According to r2SCAN+rVV10, the reaction Ru(PhEt)(Et-chd·H)* + H2 → RuH(PhEt)* + Et-chd·H2 on O-Ru(PhEt)(Et-chd·H)* on a-HfO₂ (6.7 OH per nm²), formed by reaction of Ru(PhEt)(Et-chd) with O-H* (1.19 nm² supercell) (remark: not checked against measurements; a lower path may exist; one patch of a glass that a learned potential made; the precursor's own reaction is doubtful; the saddle may be that of another motion) has an E_TS − E_IS, with the adsorbed state as initial state (IS) of 1.07 eV and a TS energy relative to separated reactants of 0.93 eV.

According to r2SCAN+rVV10, the reaction Mo(NMe2)3* + H2 → MoH(NMe2)2* + HNMe2 on TiN(111), with a full layer of O in the places of the next N, and H on one O in three, carrying the product of O-H* + Mo(NMe2)4 → O-Mo(NMe2)3* + HNMe2 (0.93 nm² cell) (remark: not checked against measurements; the gaseous product is hardly bound there; the precursor's own reaction is doubtful) has a reaction energy to the adsorbed products, relative to the separated reactants of 0.82 eV.

At the transition-state theory on r2SCAN+rVV10 level, the reaction O-[C4H12NSi]* + Mo(NMe2)4 → O-Mo(NMe2)3* + [C4H12NSi]NMe2 (Mo(NMe2)4 = tetrakis(dimethylamido)molybdenum) at a full inhibitor layer of bis(dimethylamino)dimethylsilane (bound by SiMe2(NMe2)2 + H* → SiC4H12N* + C2H7N; 2.1 per nm²) on amorphous SiO2 with 4.1 OH per nm² (1.45 nm² cell, gas at 10 Pa) (remark: not checked against measurements; from a constrained structure, not a true saddle; one patch of a glass that a learned potential made; the slab has a lower form; with estimated vibrations) shows a log10 of the attempt frequency for reaction from the adsorbed state in s⁻¹ at 250 °C of 9.9 and a log10 k_fwd (k_fwd in s⁻¹, adsorbed reactant) at 250 °C of -17.9.

According to r2SCAN+rVV10, the reaction Hf(OtBu)4 → Hf(OtBu)3* + OtBu* (Hf(OtBu)4 = tetrakis(tert-butoxo)hafnium) on ruthenium (0001) surface with an ordered (2×2) oxygen adlayer in hcp hollows at 1/4 monolayer coverage (1.76 nm² supercell) (remark: the saddle covers only part of the step; the saddle may be that of another motion) has a Bader charge on the reacting Ru atom in the transition state of 0.30 e, a Bader charge on the reacting Hf atom in the transition state of 2.57 e and a Bader charge on the reacting O atom in the transition state of -1.07 e.

At the optB88-vdW//r2SCAN+rVV10 level, the reaction Mo(NtBu)2(NMe2)2 → Mo(NtBu)2(NMe2)* + NMe2* (Mo(NtBu)2(NMe2)2 = bis(tert-butylimido)bis(dimethylamido)molybdenum) at a full inhibitor layer of butanethiol (bound by BuSH → C4H9S* + ½ H2; 6.1 per nm²) on bare (110) face of tungsten (1.48 nm² supercell) (remark: not checked against measurements; a surface atom is drawn up, over an unknown barrier; from a constrained structure, not a true saddle) shows a TS energy relative to separated reactants of 8.43 eV, an E_TS − E_IS, with the adsorbed state as initial state (IS) of 9.25 eV and a change in transition-state energy on inhibition, inhibited minus uninhibited, most favourable site on each surface of 13.23 eV.

According to optB88-vdW//r2SCAN+rVV10, bis(ethylcyclopentadienyl)ruthenium adsorbed on a full inhibitor layer of 1,2-ethanedithiol (bound by ethanedithiol → C2H5S2* + ½ H2; 6.1 per nm²), less one molecule per cell, on bare (111) face of copper (1.48 nm² supercell) (remark: not checked against measurements; the reference layer relaxed to a lower form) has a molecular E_ads, negative for exothermic adsorption of -1.05 eV.